DFT results

* monoclinic MgRh2 in Cm, #8: r2SCAN width of the hyperbolic region 0.00 eV, mean imaginary part of the interband dielectric function from 800 to 2500 nm 62
* monoclinic Zr5Ta in Cm, #8: r2SCAN width of the hyperbolic region 0.00 eV, mean imaginary part of the interband dielectric function from 800 to 2500 nm 57
* hexagonal Sr2Pd3Zn6 in P-62m, #189: r2SCAN width of the hyperbolic region 0.00 eV, mean imaginary part of the interband dielectric function from 800 to 2500 nm 39
* tetragonal La2PdCu4Ge3 in P-4m2, #115: r2SCAN width of the hyperbolic region 0.00 eV, mean imaginary part of the interband dielectric function from 800 to 2500 nm 33
* tetragonal Mg2RhPd2Zn5 in P4/mbm, #127: r2SCAN width of the hyperbolic region 0.00 eV, mean imaginary part of the interband dielectric function from 800 to 2500 nm 27
* tetragonal MoIr5Ga4 in P4/mmm, #123: r2SCAN width of the hyperbolic region 0.00 eV, mean imaginary part of the interband dielectric function from 800 to 2500 nm 40
* tetragonal YNi2Zn4 in P4_2/mnm, #136: r2SCAN width of the hyperbolic region 0.00 eV, mean imaginary part of the interband dielectric function from 800 to 2500 nm 41
* Sc5Se6 in C2/m: r2SCAN width of the hyperbolic region 0.00 eV, mean imaginary part of the interband dielectric function from 800 to 2500 nm 8.7
* TiNb2Au in P4/mmm: r2SCAN width of the hyperbolic region 0.00 eV, mean imaginary part of the interband dielectric function from 800 to 2500 nm 55
* hexagonal FeNi6Zn2 in P-62m, #189: r2SCAN width of the hyperbolic region 0.00 eV, mean imaginary part of the interband dielectric function from 800 to 2500 nm 41
* tetragonal In2Ga9Sn in P4/mmm, #123: r2SCAN width of the hyperbolic region 0.00 eV, mean imaginary part of the interband dielectric function from 800 to 2500 nm 50
* orthorhombic Sc3Ni3Zn8 in Immm, #71: r2SCAN width of the hyperbolic region 0.00 eV, mean imaginary part of the interband dielectric function from 800 to 2500 nm 51